First-principles data

| Formula | Space group | Case | Functional | Remark | Result |
|---|---|---|---|---|---|
| the gas-phase dissociation SiCl(OH)2⁺ → SiCl(OH) + OH⁺ | - | - | ωB97M-V//ωB97X-D3(BJ) | not checked against measurements | dissociation energy at 0 K 9.21 eV |
| Mo3Si | Pm-3n | (211) surface, outer planes as cut: Mo2/Mo2/Mo2Si2/Mo2 at depths of 0.0/1.0/1.5/2.0 Å | optB88-vdW//rev-vdW-DF2 | not checked against measurements | work function 4.04 eV |
| free-standing 2H-phase WS2 monolayer with one S atom replaced by CH3 | - | - | HSE06 | - | highest stable charge 1 e; lowest stable charge -1 e |
| tetragonal barium metatitanate | - | Ba-site Ge | DD-RSH-CAM | the perfect host is probably unstable at 0 K | distance from the Ge atom to its nearest neighbour, O (charge +2) 1.78 Å; displacement of the Ge atom from the lattice site (charge +2) 1.41 Å; distance from the Ge atom to its nearest neighbour, O (charge +1) 1.90 Å; displacement of the Ge atom from the lattice site (charge +1) 1.12 Å; distance from the Ge atom to its nearest neighbour, O (charge 0) 1.93 Å; displacement of the Ge atom from the lattice site (charge 0) 0.83 Å |
| interstitial H in loosely packed, low-density amorphous InGaZnO4 (5.53 g/cm³) | - | averaged over O sites coordinated by 3 In | r2SCAN | a learned potential made the glass; not checked against measurements | energy relative to the average O site (charge +1) -0.32 eV |
| α-quartz SiO2(0001) slab with 0.7 HBr adsorbed per nm² of its initially bare, Si–O–Si-bridged face | - | 1.44 nm² surface cell | HSE06//r2SCAN+rVV10 | a rebuilt layer, which a real surface needn't reach | highest occupied level of the slab's upper half (relative to vacuum) -8.79 eV; lowest unoccupied level of the slab's upper half (relative to vacuum) -1.29 eV |
| gaseous Sn(NH2)4 | - | name: tetraamidotin | ωB97M-V without VV10//ωB97X-D3(BJ) | - | dipole moment 0.00 D |
| ZrN | Fm-3m | Al on Zr's site, rich limits set by the pure elements or spontaneous vacancies, ignoring other compounds | optB86b-vdW on r2SCAN geometries | not checked against measurements | solution energy (Zr-rich, Al from bulk Al) 2.03 eV; solution energy (N-rich, Al from bulk Al) -0.79 eV |
| unsupported c-HfO2(111) film (P-43m, 5 cation layers) | - | at +1.5% biaxial strain, bare, held to its symmetry | one-shot HSE06 on r2SCAN+rVV10 orbitals and geometries | not checked against measurements; keeps its phase only while its symmetry is held | surface energy (mean of both faces, relative to the equally strained crystal) 1.26 J/m²; energy relative to the bulk monoclinic (P21/c) phase without strain 556.1 meV per cation |
| reaction Ir(EtCp)(cod)* → Ir(EtCp)* + cod* on Ir(111) | - | cod: 1,5-cyclooctadiene | RPBE//rev-vdW-DF2 | DFT didn't follow the whole path | energy of the transition state relative to the gas-phase reactant 2.68 eV |
| O vacancy in amorphous In–Ga–Zn–O with a cation ratio In:Ga:Zn of 4:1:1 | - | structure 2, 174 atoms per cell | HISS + transition-state theory with r2SCAN prefactors | a learned potential made the glass; not checked against measurements; corrected for the glass's own relaxation | log10 of the defect's diffusivity in cm²/s (charge +2, at 100 °C) -22.8; log10 of the defect's diffusivity in cm²/s (charge +2, at 200 °C) -18.2; log10 of the defect's diffusivity in cm²/s (charge +2, at 300 °C) -15.2; log10 of the defect's diffusivity in cm²/s (charge +2, at 400 °C) -13.2 |
| interstitial O in amorphous In-Ga-Zn oxide (In:Ga:Zn = 1:1:2) | - | at a site where it rests at charge 0 as a peroxide ion, with O bonded to Zn at 2.01 Å, In at 2.17 Å, and O bonded to Zn at 1.97 Å, In at 2.29 Å, Fermi level at the conduction band minimum, against ½O2 | HSE06 (relaxed in HSE06) | a learned potential made the glass; not checked against measurements, and a related check on crystals missed; one site in one model; includes a lasting rearrangement of the glass | formation energy (charge -1) -0.12 eV; formation energy (charge -2) -1.37 eV |